Computed values

Ag3SnSb [P21/m] / r2SCAN / calculated band gap with spin-orbit coupling: 0.00 eV
Au4InBiSb2 [I4/mmm] / r2SCAN / calculated band gap with spin-orbit coupling: 0.00 eV
BaPt6Al12 [R-3m] / r2SCAN / calculated band gap with spin-orbit coupling: 0.00 eV
ZrRhPtZn [I-4m2] / r2SCAN / calculated band gap with spin-orbit coupling: 0.00 eV
Pd14PtZn [P4/mmm] / r2SCAN / calculated band gap with spin-orbit coupling: 0.00 eV
BiPt2Te2 [P63/mmc] / HSE06 / calculated band gap with spin-orbit coupling: 0.00 eV
ordered RhSb0.5As0.5 [Pmn21] / HSE06 / calculated band gap with spin-orbit coupling: 0.00 eV
La6SnSe3S2 [C2/m] / HSE06 / calculated band gap with spin-orbit coupling: 0.00 eV